Simulation summary

Task: estimate the DFT (r2SCAN) result for tetragonal BeNa2SnS4 [No. 82].
Answer: static dielectric constant 8.1

Q: What does DFT (PBEsol) give for monoclinic Fr2CsHF2 [No. 12]?
A: The static dielectric constant is 10.8.

Task: estimate the DFT (r2SCAN) result for monoclinic BaSrAuO2I [No. 12].
Answer: static dielectric constant 8.4

Task: estimate the DFT (r2SCAN) result for rhombohedral RbMgP3O6 [No. 146].
Answer: static dielectric constant 6.0

Task: estimate the DFT (PBEsol) result for cubic Ba2GaNbO6 [No. 225] (ε_biax = +1.5% in the (111) plane).
Answer: static dielectric constant 38.5

Task: estimate the DFT (PBEsol) result for CsCl-type KH [Pm-3m] (+2.4% biaxial strain in the (001) plane, other dimensions held).
Answer: static dielectric constant 12.6

Q: What does DFT (r2SCAN) give for rhombohedral Cd2ScIn3O8 [No. 166]?
A: The static dielectric constant is 11.4.

Task: estimate the DFT (r2SCAN) result for Sc3In3GaN7 [R3m] (-0.5% biaxial strain in the (0001) plane).
Answer: static dielectric constant 45.9

Q: What does DFT (PBEsol) give for tetragonal YScO2S [No. 99]?
A: The static dielectric constant is 13.7.

Q: What does DFT (r2SCAN) give for orthorhombic Mg2Cd3S4Se [No. 44] (ε_biax = -0.75% in the (001) plane)?
A: The static dielectric constant is 7.9.

Q: What does DFT (r2SCAN) give for monoclinic AgAsO2 [No. 11] (remark: doubtful: it relaxed to a cell whose proportions differ from the given one's by over 8%)?
A: The static dielectric constant is 15.5.

Task: estimate the r²SCAN+D3(BJ) result for tetragonal SrCaW2O8 [No. 82].
Answer: static dielectric constant 9.7

Task: estimate the DFT (PBEsol) result for tetragonal Be2CuInTe4 [No. 121] (lattice fixed to that of Be2CuGaTe4) (remark: doubtful).
Answer: static dielectric constant 11.4

Task: estimate the DFT (PBEsol) result for triclinic KCdSbBrF5 [No. 1].
Answer: static dielectric constant 9.1

Task: estimate the DFT (PBEsol) result for NaTlS [P3m1].
Answer: static dielectric constant 12.0

Task: estimate the DFT (PBEsol) result for orthorhombic Cd2Be2S3Se [No. 38] (at 7.5 GPa).
Answer: static dielectric constant 9.0

Q: What does DFT (PBEsol) give for monoclinic FrBrCl [No. 12] (at 1 GPa)?
A: The static dielectric constant is 8.2.

Task: estimate the DFT (PBEsol) result for triclinic Na2AsPS4 [No. 1] (+2% strain applied along the [001] axis).
Answer: static dielectric constant 8.6

Task: estimate the DFT (PBEsol) result for foordite (SnNb2O6) (-2.4% strain applied along the [100] axis).
Answer: static dielectric constant 65.4

Task: estimate the DFT (r2SCAN) result for ScAgSeTe [R-3m] (at 0.5 GPa).
Answer: static dielectric constant 25.4

Q: What does PBEsol+U give for orthorhombic PbTiO3 [No. 74]?
A: The static dielectric constant is 79.9.
Measurements on PbTiO3 (perovskite, P4mm) find a static permittivity of 200 (approximate value).

Q: What does DFT (PBEsol) give for orthorhombic Ca2ZnSSe2 [No. 36]?
A: The static dielectric constant is 9.2.

Q: What does DFT (r2SCAN) give for rhombohedral CsIrTe2 [No. 166]?
A: The static dielectric constant is 13.2.

Task: estimate the DFT (r2SCAN) result for monoclinic La2TlO4F [No. 12].
Answer: static dielectric constant 23.9